PET-OMat-S (machine-learned potential) run on LiNbIrIn intermetallic (F-43m, cubic) finished: longitudinal acoustic velocity (polycrystalline average) = 4.838 km/s, polycrystalline transverse sound velocity = 2.550 km/s, θD^el = 335.8 K
DFT-r2SCAN run on MgSe2 (Pnnm) finished: bulk modulus = 54 GPa